First-principles data

## Al6TaCu (P4/mmm)
MS2 results
remark: doubtful: it includes the strain energy of another functional's geometry
formation energy: -0.1 eV per atom

## La2Rh (Pnnm)
r2SCAN+SOC results
formation energy: -0.6 eV per atom

## SnBa4GeSeS7 (P1)
GGA-PBEsol results
formation energy: -1.5 eV per atom

## Ga4InCuY (P4/mmm)
HSE06 hybrid DFT results
remark: doubtful: it includes the strain energy of another functional's geometry
formation energy: -0.3 eV per atom

## K2GaAlO4 (P2/m)
GGA-PBEsol results
formation energy: -2.1 eV per atom

## InAl2GaAs2Sb2 (Pm)
GGA-PBEsol results
formation energy: -0.2 eV per atom

## In2ScLuN4 (R-3m)
SCAN+rVV10 results
formation energy: -1.1 eV per atom

## ZrAl2PbO6 (P-3m1)
HSE06 hybrid DFT results
remark: doubtful: it includes the strain energy of another functional's geometry
formation energy: -2.6 eV per atom

## Ga2Au2SeTe3 (C2)
vdW-DF-cx results
formation energy: -0.1 eV per atom

## Cu2ZrSc3 (P4/mmm)
vdW-DF3-opt2 results
formation energy: -0.2 eV per atom

## ScKTeSe (P1)
r2SCAN+D3(BJ)-ATM results
remark: doubtful: it includes the strain energy of another functional's geometry
formation energy: -1.7 eV per atom

## CuW5 (Cmmm)
DFT-LDA results
remark: doubtful: it includes the strain energy of another functional's geometry
formation energy: 0.3 eV per atom